First-principles data

At the DFT-PBE level, monoclinic scandium indium nitride ScInN2 in No. 12 shows a static dielectric constant of 51.
At the DFT-PBE level, MgZnGe2O6 in R3 shows a static dielectric constant of 14.
At the DFT-PBE level, rhombohedral magnesium aluminum indium sulfide Mg2AlIn3S8 in No. 166 shows a static dielectric constant of 12.
According to DFT-r2SCAN, tetragonal zinc aluminum gallium selenide ZnAlGaSe4 in No. 82 has a static dielectric constant of 9.
At the DFT-PBE level, trigonal scandium aluminum nitride Sc5AlN6 in No. 157 (remark: doubtful) shows a static dielectric constant of 25.
According to r2SCAN+D3(BJ), monoclinic Zn2Ge2AsP3 in No. 5 has a static dielectric constant of 13.
At the DFT-PBEsol level, monoclinic TiGe2O6 in No. 5 shows a static dielectric constant of 7.
In the lab, Si3N4 (phase not stated) shows a static permittivity of 7.5 (300 K). At the DFT-PBE level, gamma-silicon nitride shows a static dielectric constant of 13.
According to PBE+D3(BJ), WMoO4 in Cm has a static dielectric constant of 11.
According to DFT-PBE, cubic rubidium sulphide has a static dielectric constant of 7.
According to DFT-PBEsol, tetragonal copper silver iodide CuAgI2 in No. 115 (remark: doubtful) has a static dielectric constant of 8.
At the DFT-PBEsol level, tetragonal Be2SeS in No. 115 shows a static dielectric constant of 8.